Computed values

Compound  System  Theory  Bader charge of reacting Sb (TS) [e]  Bader charge of reacting Al (TS) [e]  Bader charge of reacting O (TS) [e]  Bader charge of reacting H (TS) [e]
clean AlSb (110)  reaction H2O(g) → OH* + H* (dissociative adsorption; OH goes to the Al atom and H to the Sb atom) at two bonded surface atoms (bare Al and bare Sb), surface cell area 1.61 nm²  r2SCAN+rVV10  -1.12  2.00  -1.34  -0.03